Computed values

DLPNO-CCSD(T)/CBS//B3LYP-D4 plus ωB97M-V/SMD solvation run on aqueous oxidation of the Si-As bond of SiH2(OH)-AsH2 (a cluster model of arsenic-doped silicon) by H2O2, 3 further explicit waters, etchant at 1 mol/L, multistep oxidation (remark: this method missed its lab check) finished: Gibbs energy of the reactant complex relative to the separated reactants (25 °C) = 28.4 kJ/mol, Gibbs energy of the intermediate relative to the separated reactants (adduct, 25 °C) = 78.3 kJ/mol, Gibbs energy of the second transition state relative to the separated reactants (As-O forms, Si-As breaks, O-O breaks and 2 H transfers, 25 °C) = 104.3 kJ/mol, Gibbs energy of the product complex relative to the separated reactants (25 °C) = -371.9 kJ/mol
LC-ωPBE-D3(BJ)/SMD//B3LYP-D4 run on the aqueous cleavage of the Si-O bond of Si(NHSiH3)2(OH)-OSiH3 (a cluster model of silicon oxynitride) by H3PO4, 3 further explicit waters, etchant at 1 mol/L, associative path (remark: this method missed its lab check) finished: Gibbs energy of the reactant complex relative to the separated reactants (25 °C) = 18.0 kJ/mol, Gibbs energy of the first transition state relative to the separated reactants (Si-O forms, 25 °C) = 46.4 kJ/mol, Gibbs energy of the first intermediate relative to the separated reactants (adduct, 25 °C) = 6.0 kJ/mol, Gibbs energy of the second transition state relative to the separated reactants (H transfer, 25 °C) = 16.5 kJ/mol, Gibbs energy of the second intermediate relative to the separated reactants (adduct, 25 °C) = -4.4 kJ/mol, Gibbs energy of the third transition state relative to the separated reactants (Si-O forms, 25 °C) = 39.0 kJ/mol
ωB97M-V/C-PCM//B3LYP-D4 run on the aqueous cleavage of the Si-O bond of Si(OSiH3)3-OH (a cluster model of SiO2) by H2O2 (keeping its O-O bond), 3 further explicit waters, etchant at 1 mol/L, associative path (remark: this method missed its lab check) finished: Gibbs energy of the reactant complex relative to the separated reactants (25 °C) = 24.1 kJ/mol, Gibbs energy of the first transition state relative to the separated reactants (Si-O forms and 3 H transfers, 25 °C) = 94.9 kJ/mol, Gibbs energy of the intermediate relative to the separated reactants (adduct, 25 °C) = 72.1 kJ/mol, Gibbs energy of the second transition state relative to the separated reactants (Si-O breaks, 25 °C) = 76.8 kJ/mol, Gibbs energy of the product complex relative to the separated reactants (25 °C) = 36.9 kJ/mol
ωB97M-V/SMD//B3LYP-D4 run on aqueous-phase acidic hydrolysis of the silicon–nitrogen bond by H₃O⁺ in silicon nitride modeled as the Si(NH₂)₂(OH)-NHSiH₃ cluster, no further explicit waters, etchant at 1 mol/L, associative path (remark: this method missed its lab check; with so few waters the separated reactants lie too high, so the etchant seems too reactive) finished: Gibbs energy of the reactant complex relative to the separated reactants (25 °C) = -85.4 kJ/mol, Gibbs energy of the first transition state relative to the separated reactants (Si-O forms and H transfer, 25 °C) = -14.4 kJ/mol, Gibbs energy of the first intermediate relative to the separated reactants (adduct, 25 °C) = -135.0 kJ/mol, Gibbs energy of the second transition state relative to the separated reactants (H transfer, 25 °C) = -11.0 kJ/mol, Gibbs energy of the second intermediate relative to the separated reactants (adduct, 25 °C) = -114.2 kJ/mol, Gibbs energy of the third transition state relative to the separated reactants (Si-N breaks, 25 °C) = -93.9 kJ/mol